| Compound | System | Theory | Remark | Result |
|---|---|---|---|---|
| reaction SiCl* + H* → HCl* + Si* on Ni/Si-terminated NiSi(010) (axes b < a < c) | - | harmonic transition-state theory on optB88-vdW//rev-vdW-DF2 | the same calculation in rev-vdW-DF2 missed its lab check on barriers; only an estimate, as no saddle converged | common logarithm of the rate constant of the forward reaction in s⁻¹ per site, at 200 °C and unit coverages -2.9; common logarithm of the rate constant of the forward reaction in s⁻¹ per site, at 300 °C and unit coverages 0.1; common logarithm of the rate constant of the forward reaction in s⁻¹ per site, at 400 °C and unit coverages 2.1; log10(k<sub>rev</sub>/s⁻¹) at 300 °C, per site at unit coverages 12.9 |
| reaction MoBr* + H* → Mo* + HBr* on Mo/Si-terminated tetragonal MoSi2(110) | - | harmonic transition-state theory on optB88-vdW//rev-vdW-DF2 | the same calculation in rev-vdW-DF2 missed its lab check on barriers; a lower path, on which other bonds change too, may exist | common logarithm of the rate constant of the forward reaction in s⁻¹ per site, at 200 °C and unit coverages -9.5; common logarithm of the rate constant of the forward reaction in s⁻¹ per site, at 300 °C and unit coverages -5.6; common logarithm of the rate constant of the forward reaction in s⁻¹ per site, at 400 °C and unit coverages -2.9; log10(k<sub>rev</sub>/s⁻¹) at 300 °C, per site at unit coverages 11.3 |
| reaction Al(Me-amd)Cl2* → Al(Me-amd)Cl* + Cl* on Al/Cu-terminated η2-CuAl(001) (axes b < c < a) | Me-amd: N,N'-dimethylacetamidinate | harmonic transition-state theory on r2SCAN+rVV10//rev-vdW-DF2 | the same calculation in rev-vdW-DF2 missed its lab check on barriers | log10(k<sub>f</sub>/s⁻¹) at 200 °C 7.7; log10(k<sub>f</sub>/s⁻¹) at 300 °C 8.5; log10(k<sub>f</sub>/s⁻¹) at 400 °C 9.1; log10(k<sub>rev</sub>/s⁻¹) at 300 °C, per site at unit coverages 4.7; base-10 logarithm of the reactive sticking coefficient at 300 °C 0.0 |
| the reaction SiCl3* → SiCl2* + Cl* on Ni-terminated δ-Ni2Si(100) (axes b < a < c) precovered with 13.4 Si per nm² | 1.05 nm² cell | harmonic transition-state theory on optB88-vdW//rev-vdW-DF2 | the same calculation in rev-vdW-DF2 missed its lab check on clean surfaces' barriers; the surface itself rearranges; the barrier may be too high, as the path starts above the reactants' lowest state; the saddle has no imaginary mode on a rigid slab | log10(k<sub>f</sub>/s⁻¹) at 200 °C 5.6; log10(k<sub>f</sub>/s⁻¹) at 300 °C 6.8; log10(k<sub>f</sub>/s⁻¹) at 400 °C 7.6 |
| bond-breaking step CH<sub>3</sub>CH(CH<sub>3</sub>)OH* → CH<sub>3</sub>C(CH<sub>3</sub>)OH* + hydrogen adatom on ruthenium (0001) with a preadsorbed CH<sub>2</sub>CHCHCH<sub>2</sub> density of 2.0 nm⁻² | simulation cell of 1.02 nm² in the surface plane | harmonic transition-state theory on optB88-vdW//rev-vdW-DF2 | the same calculation in rev-vdW-DF2 missed its lab check on clean surfaces' barriers; may be too fast, as any rise to the separated fragments isn't counted | log10(k<sub>f</sub>/s⁻¹) at 200 °C 3.0; log10(k<sub>f</sub>/s⁻¹) at 300 °C 4.7; log10(k<sub>f</sub>/s⁻¹) at 400 °C 5.8 |
| elementary step H<sub>2</sub>(ads) + Cl(ads) → HCl(ads) + H(ads) on Al/Sc-terminated Al<sub>3</sub>Sc(111) at a precoverage of 8.6 Cl nm⁻² | simulation cell of 1.16 nm² in the surface plane | harmonic transition-state theory on r2SCAN+rVV10//rev-vdW-DF2 | the same calculation in rev-vdW-DF2 missed its lab check on clean surfaces' barriers | common logarithm of the rate constant of the forward reaction in s⁻¹ per site, at 200 °C and unit coverages -4.0; common logarithm of the rate constant of the forward reaction in s⁻¹ per site, at 300 °C and unit coverages -1.7; common logarithm of the rate constant of the forward reaction in s⁻¹ per site, at 400 °C and unit coverages 0.0; log10(k<sub>rev</sub>/s⁻¹) at 300 °C, per site at unit coverages 7.8 |
| loss of one F atom from adsorbed RhF<sub>6</sub> to the Rh(111) surface, leaving RhF<sub>5</sub>* and F*, at a silicon precoverage of 9.9 atoms per nm² | simulation cell of 1.01 nm² in the surface plane | harmonic transition-state theory on optB88-vdW//rev-vdW-DF2 | the same calculation in rev-vdW-DF2 missed its lab check on clean surfaces' barriers; an adsorbed state may be short-lived; it may split as it lands; may be too fast, as any rise to the separated fragments isn't counted; further bonds break past the saddle | log10(k<sub>f</sub>/s⁻¹) at 200 °C 12.7; log10(k<sub>f</sub>/s⁻¹) at 300 °C 12.7; log10(k<sub>f</sub>/s⁻¹) at 400 °C 12.8 |
| reaction Ru(chd)(CO)3* → Ru(cyclo[CH2CHCHCHCHCH])(CO)3* + H* on Al-terminated RuAl(100) precovered with 22.3 Ru per nm² | 1.61 nm² cell, chd: 1,3-cyclohexadiene | harmonic transition-state theory on rev-vdW-DF2 | this method missed its lab check on clean surfaces' barriers; the surface itself rearranges; the layer rearranges into a higher form than its reference, and a lower one may exist; an adsorbate's ring lies on the surface, and has nearly left its metal; it may split as it lands; the program warned about an electronic state; the search may have missed a lower arrangement of the layer; may be too fast, as any rise to the separated fragments isn't counted; further bonds break past the saddle | log10(k<sub>f</sub>/s⁻¹) at 200 °C 11.9; log10(k<sub>f</sub>/s⁻¹) at 300 °C 12.0; log10(k<sub>f</sub>/s⁻¹) at 400 °C 12.1 |
| elementary step Ir(acac)(CO)<sub>2</sub>* → Ir(CH<sub>3</sub>C(O)CC(CH<sub>3</sub>)O)(CO)<sub>2</sub>* + H* on Zn-precovered Ir(111) (15.5 Zn/nm²) | 1.61 nm² cell, acac: acetylacetonate | harmonic transition-state theory on optB88-vdW//rev-vdW-DF2 | the same calculation in rev-vdW-DF2 missed its lab check on clean surfaces' barriers; may be too fast, as any rise to the separated fragments isn't counted | log10(k<sub>f</sub>/s⁻¹) at 200 °C -17.3; log10(k<sub>f</sub>/s⁻¹) at 300 °C -12.2; log10(k<sub>f</sub>/s⁻¹) at 400 °C -8.5; base-10 logarithm of the reactive sticking coefficient at 300 °C -20.9 |
| elementary step CoH(PF<sub>3</sub>)<sub>3</sub>* → CoH(PF<sub>3</sub>)<sub>2</sub>* + PF<sub>3</sub>* on CoSi<sub>2</sub>(110) with mixed Co/Si termination | - | harmonic transition-state theory on r2SCAN+rVV10//rev-vdW-DF2 | the same calculation in rev-vdW-DF2 missed its lab check on barriers | log10(k<sub>f</sub>/s⁻¹) at 200 °C 2.7; log10(k<sub>f</sub>/s⁻¹) at 300 °C 4.6; log10(k<sub>f</sub>/s⁻¹) at 400 °C 5.9; log10(k<sub>rev</sub>/s⁻¹) at 300 °C, per site at unit coverages -0.8 |
| reaction Cu(CH3)* → Cu* + CH3* on Al/Cu-terminated θ-CuAl2(101) | - | harmonic transition-state theory on optB88-vdW//rev-vdW-DF2 | the same calculation in rev-vdW-DF2 missed its lab check on barriers | log10(k<sub>f</sub>/s⁻¹) at 200 °C 12.8; log10(k<sub>f</sub>/s⁻¹) at 300 °C 12.8; log10(k<sub>f</sub>/s⁻¹) at 400 °C 12.8; log10(k<sub>rev</sub>/s⁻¹) at 300 °C, per site at unit coverages 9.8 |
| reaction Al(EtCp)(CH3)* → Al(CH3)* + (EtCp)* on Al/Co-terminated CoAl(110) | - | harmonic transition-state theory on rev-vdW-DF2 | this method missed its lab check on barriers; an adsorbate's ring lies on the surface, and has nearly left its metal | log10(k<sub>f</sub>/s⁻¹) at 200 °C 7.7; log10(k<sub>f</sub>/s⁻¹) at 300 °C 8.7; log10(k<sub>f</sub>/s⁻¹) at 400 °C 9.4 |